Formula	Space group	System	Theory	Remark	Formation energy E_f [eV]
AgHgPS4	Pc, No. 7	neutral vacancy on the P sublattice (V_P), 28 atoms per supercell, pure elements as reference	HSE06	doubtful: it includes the strain energy of another functional's geometry	3.81